reaction Rh(MeCp)* + H* → Rh* + MeCpH* on Rh(100), MeCpH: 1-methylcyclopentadiene by harmonic transition-state theory on optB88-vdW//rev-vdW-DF2 (remark: the same calculation in rev-vdW-DF2 missed its lab check on barriers; a ligand is bound by another atom than usual; an adsorbate's ring lies on the surface, and has nearly left its metal; the saddle is only one stage's, and another may be higher; the barrier may be far too high, as the path may not begin at the reactant's lowest pose; DFT didn't follow the whole path) -> log10(k$_f$/s⁻¹) at 200 °C, per site at unit coverages -2.2, log10(k$_f$/s⁻¹) at 300 °C, per site at unit coverages 0.4, log10(k$_f$/s⁻¹) at 400 °C, per site at unit coverages 2.3
HCHO* → HCO* + H* on Ru(0001) at a TMM precoverage of 2.9 nm⁻², 1.02 nm² cell, tmm: trimethylenemethane by harmonic transition-state theory on rev-vdW-DF2 (remark: this method missed its lab check on clean surfaces' barriers) -> 200 °C forward rate constant, log10(k/s⁻¹) 11.9, 300 °C forward rate constant, log10(k/s⁻¹) 12.2, 400 °C forward rate constant, log10(k/s⁻¹) 12.3